Task: estimate the PBE+D3(BJ) result for an ultrathin sheet of CdCl2-type NiCl2 (thickness of 3 layers).
Answer: E_vac − E_CBM 5.46 eV

Task: estimate the r2SCAN+D4 result for the (10-11) surface of SrZn2Sb2 in P-3m1 (6.9 Å film).
Answer: E_vac − E_CBM 3.66 eV

Task: estimate the LDA result for an ultrathin sheet of Ge2AsP in Cm (thickness of 2 layers) (remark: doubtful).
Answer: E_vac − E_CBM 4.21 eV

Q: What does r²SCAN give for the (11-20) surface of InBNP in P3m1 (10.1 Å film)?
A: The E_vac − E_CBM is 4.14 eV.

Q: What does PBE give for a neutral S-on-Se antisite in a sheet of Ge2SSe (32-atom cell)?
A: The E_vac − E_CBM is 3.34 eV.

Task: estimate the PBEsol result for the (110) surface of chalcopyrite AgGaSe2 (d_slab = 6.3 Å).
Answer: E_vac − E_CBM 4.38 eV

Task: estimate the PBE result for the (010) surface of InGaAl2P4 in Cm (4.0 Å film).
Answer: E_vac − E_CBM 3.69 eV

Task: estimate the PBE+D3(BJ) result for the (010) surface of InAlGa2P4 in Cm (4.0 Å film).
Answer: E_vac − E_CBM 3.73 eV

Q: What does PBEsol give for the (11-20) surface of InGaAs2 in P3m1 (d_slab = 6.2 Å)?
A: The E_vac − E_CBM is 4.45 eV.

In experiments on NaCl (rock salt, Fm-3m), the electron affinity is 0.5 eV (single crystal, from lowering of Na work function at Na colloids in NaCl, photoconductivity versus photoemission threshold).
Q: What does PBE give for the (110) surface of NaCl (d_slab = 4.0 Å)?
A: The E_vac − E_CBM is 2.10 eV.

Q: What does PW91 give for a (11-20) film of MgTe (about 9 Å thick, with S for the outermost Te)?
A: The E_vac − E_CBM is 3.22 eV.

Q: What does RPBE give for the (100) surface of beta-GaAlO3 (d_slab = 5.8 Å)?
A: The E_vac − E_CBM is 3.28 eV.

Task: estimate the HSE06@PBE result for the (10-10) surface of GaAl5N6 in P31m (d_slab = 14.1 Å).
Answer: E_vac − E_CBM 2.61 eV

Task: estimate the PBE result for the (010) surface of Ga3AlAs4 in Cm (d_slab = 8.2 Å).
Answer: E_vac − E_CBM 3.97 eV

Task: estimate the PBE result for the (100) surface of Cs2S3 in Cmc21 (7.6 Å film).
Answer: E_vac − E_CBM 2.03 eV

Q: What does r²SCAN give for a (100) thin film of HfTiO4 (film thickness ~12 Å, plane indexed on the ordered lattice, Se replacing the outermost O atoms)?
A: The E_vac − E_CBM is 4.71 eV.